## aqueous cleavage of the Ge-Ge bond of GeH-Ge at a corner of a ten-atom cage cut from germanium and capped with H, as on a (111) face (a cluster model of germanium) by water, direct mechanism in pure water, no adduct, 3 extra explicit H2O
r2SCAN-D4/SMD//B3LYP-D4 results
remark: this method missed its lab check
Gibbs energy of the reactant complex relative to the separated reactants (25 °C): 15.1 kJ/mol
Gibbs energy of the intermediate relative to the separated reactants (with the bond broken and a new group on the center, 25 °C): 147.9 kJ/mol
Gibbs energy of the second transition state relative to the separated reactants (H transfer, 25 °C): 142.3 kJ/mol
Gibbs energy of the product complex relative to the separated reactants (25 °C): 51.7 kJ/mol

## aqueous cleavage of the Si-Si bond of SiF-Si at a corner of a ten-atom cage cut from silicon and capped with H, as on a (111) face (a cluster model of silicon) by water (helped by NH3), 3 extra explicit H2O, [etchant] = 1 M, associative pathway
LC-ωPBE-D3(BJ)/SMD//B3LYP-D4 results
remark: this method missed its lab check
Gibbs energy of the reactant complex relative to the separated reactants (25 °C): 30.4 kJ/mol
Gibbs energy of the first transition state relative to the separated reactants (Si-O forms and H transfer, 25 °C): 51.2 kJ/mol
Gibbs energy of the first intermediate relative to the separated reactants (adduct, 25 °C): 25.3 kJ/mol
Gibbs energy of the second intermediate relative to the separated reactants (with the bond broken and a new group on the center, 25 °C): 41.5 kJ/mol
Gibbs energy of the third transition state relative to the separated reactants (H transfer, 25 °C): 62.8 kJ/mol
Gibbs energy of the product complex relative to the separated reactants (25 °C): -54.3 kJ/mol

## the aqueous cleavage of the Si-N bond of Si(OSiH3)2(NH2)-NHSiH3 (a cluster model of silicon oxynitride) by OH⁻ with N(CH3)4⁺, 3 further explicit waters, etchant at 1 mol/L, its parts already together, associative path
LC-ωPBE-D3(BJ)/SMD//B3LYP-D4 results
remark: this method missed its lab check
Gibbs energy of the reactant complex relative to the separated reactants (25 °C): 32.3 kJ/mol
Gibbs energy of the first transition state relative to the separated reactants (Si-O forms, 25 °C): 46.4 kJ/mol
Gibbs energy of the intermediate relative to the separated reactants (adduct, 25 °C): 0.6 kJ/mol
Gibbs energy of the second transition state relative to the separated reactants (Si-N breaks and 2 H transfers, 25 °C): 33.0 kJ/mol
Gibbs energy of the product complex relative to the separated reactants (25 °C): -37.1 kJ/mol

## hydrolysis of the Si–N bond in the silicon nitride cluster model SiF₃-NHSiH₃ by water in aqueous solution, no extra explicit waters, [etchant] = 1 mol/L, by an associative mechanism
LC-ωPBE-D3(BJ)/SMD//B3LYP-D4 results
remark: this method missed its lab check
Gibbs energy of the reactant complex relative to the separated reactants (25 °C): 18.6 kJ/mol
Gibbs energy of the first transition state relative to the separated reactants (Si-O forms and H transfer, 25 °C): 101.5 kJ/mol
Gibbs energy of the intermediate relative to the separated reactants (adduct, 25 °C): -25.7 kJ/mol
Gibbs energy of the second transition state relative to the separated reactants (Si-N breaks, 25 °C): -0.8 kJ/mol
Gibbs energy of the product complex relative to the separated reactants (25 °C): -16.6 kJ/mol

## aqueous cleavage of the Si-O bond of Si(CH3)3-OH (a cluster model of a low-k organosilicate) by OH⁻, 3 extra explicit H2O, [etchant] = 1 M, associative pathway
r2SCAN-D4/SMD//B3LYP-D4 results
remark: this method missed its lab check
Gibbs energy of the reactant complex relative to the separated reactants (25 °C): 1.7 kJ/mol
Gibbs energy of the first transition state relative to the separated reactants (Si-O forms, 25 °C): 73.4 kJ/mol
Gibbs energy of the intermediate relative to the separated reactants (adduct, 25 °C): 65.1 kJ/mol
Gibbs energy of the second transition state relative to the separated reactants (Si-O breaks, 25 °C): 75.8 kJ/mol
Gibbs energy of the product complex relative to the separated reactants (25 °C): 2.3 kJ/mol

## HF₂⁻-mediated Mo–O bond scission in the MoO₃ model cluster MoO₂(OH)-OMoO₂OH in water, with 1 additional explicit H₂O, etchant 1 mol/L, path beginning with the incoming ligand binding to the metal
ωB97M-V/SMD//B3LYP-D4 results
remark: this method missed its lab check; includes the metal's uptake of water; the metal may hold too few waters; with so few waters the separated reactants lie too high, so the etchant seems too reactive; forms with a further bridge, which can be much lower, were left out
Gibbs energy of the reactant complex relative to the separated reactants (25 °C): -8.9 kJ/mol
Gibbs energy of the first transition state relative to the separated reactants (Mo-F forms and H transfer, 25 °C): 4.2 kJ/mol
Gibbs energy of the first intermediate relative to the separated reactants (with the bond whole and a new group other than water on the metal, 25 °C): -35.6 kJ/mol
Gibbs energy of the second transition state relative to the separated reactants (Mo-F forms and H transfer, 25 °C): -23.7 kJ/mol
Gibbs energy of the second intermediate relative to the separated reactants (with the bond whole and a new group other than water on the metal, 25 °C): -46.9 kJ/mol
Gibbs energy of the third transition state relative to the separated reactants (Mo-O breaks and H transfer, 25 °C): -14.4 kJ/mol

## HF₂⁻-mediated Hf–O bond scission in the HfO₂ model cluster Hf(OH)₃-OHf(OH)₃ in water, pathway with the entering group first bound to the metal, at 1 M etchant with 3 more explicit waters
r2SCAN-D4/SMD//B3LYP-D4 results
remark: this method missed its lab check; includes the metal's uptake of water; the metal may hold too few waters; forms with a further bridge, which can be much lower, were left out
Gibbs energy of the reactant complex relative to the separated reactants (25 °C): -86.2 kJ/mol
Gibbs energy of the first transition state relative to the separated reactants (Hf-F forms and H transfer, 25 °C): -75.0 kJ/mol
Gibbs energy of the first intermediate relative to the separated reactants (with the bond whole and a new group other than water on the metal, 25 °C): -136.9 kJ/mol
Gibbs energy of the second transition state relative to the separated reactants (Hf-F forms, 25 °C): -106.1 kJ/mol
Gibbs energy of the second intermediate relative to the separated reactants (with the bond whole and a new group other than water on the metal, 25 °C): -175.9 kJ/mol
Gibbs energy of the third transition state relative to the separated reactants (Hf-O breaks, 25 °C): -119.3 kJ/mol

## reaction of HCl with AlCl₂(H₂O)–NH₂ (model compound for AlN) that cleaves the Al–N linkage in aqueous solution, microsolvated by 3 additional H2O, c(preassociated etchant) = 1 mol/L, entering ligand first adds to the metal center
ωB97M-V/C-PCM//B3LYP-D4 results
remark: this method missed its lab check; includes the metal's uptake of water; the metal may hold too few waters
Gibbs energy of the reactant complex relative to the separated reactants (25 °C): -59.8 kJ/mol
Gibbs energy of the first transition state relative to the separated reactants (Al-Cl forms, 25 °C): -15.4 kJ/mol
Gibbs energy of the intermediate relative to the separated reactants (with the bond whole and a new group other than water on the metal, 25 °C): -39.1 kJ/mol
Gibbs energy of the second transition state relative to the separated reactants (Al-N breaks and H transfer, 25 °C): 24.1 kJ/mol
Gibbs energy of the product complex relative to the separated reactants (25 °C): -33.0 kJ/mol